Calculated properties

Formula, System, Functional, Zero-point correction to the adsorption energy before reaction [eV]
GaF3(01-12) surface at its five-coordinated site, "ligand transfer F* + BCl3 → Cl* + BFCl2, which hands Cl to a top Ga atom (originally bonded to 5 F; already with 2 Cl in place of as many F), 2.01 nm² cell", r2SCAN+rVV10, 0.04